- TiPd2Zn3 (P4mm): DFT-PBEsol E_f -0.42 eV/atom
- As₂CaY₂ (P4/mbm), (100) surface, film thickness 7.8 Å: DFT-HSE06 calculated minimum vertical band gap 0.353 eV
- F₄Ir (Fdd2), (100) surface, film thickness 14.0 Å: DFT-r2SCAN IP 7.39 eV
- N₅NbTi₂Zr₂ (R3m), neutral vacancy on the Zr sublattice (site 2 of 2), 40-atom cell, μi = μi(pure element): DFT-r2SCAN (remark: doubtful: the cells may differ in a second way, such as a distortion that only some of them made, so their differences needn't come from the stated change) ΔEf 2.38 eV
- AsSc₄Te₃ (I4/mmm), I on the Te site (site 1 of 2), substitution level 1/12: DFT-PBEsol density of electronic states g(E) within roughly 0.4 eV on either side of the Fermi level 0.627 states/eV per atom
- Ca₈Rh (Fm3̄m), (111) surface, film thickness 12.7 Å: r²SCAN+SOC WF 2.85 eV
- C₃N₄OZr₈ (R3̄m), Ge on the C site, substitution level 1/6: DFT-r2SCAN density of electronic states g(E) within roughly 0.4 eV on either side of the Fermi level 0.276 states/eV per atom
- AgAu₂In₂Sn (P4̄m2), Bi on the Sn site, substitution level 1/4: HSEsol density of electronic states g(E) within roughly 0.4 eV on either side of the Fermi level 0.301 states/eV per atom